DFT results

With r2SCAN+rVV10, we obtain for Cs2 Se4 Zn3 (space group Ibam) a cell volume per atom of 28.1 A^3/atom. With r²SCAN, we obtain for Cu1 In2 S3 Se1 (space group P1) a cell volume per atom of 24.2 A^3/atom.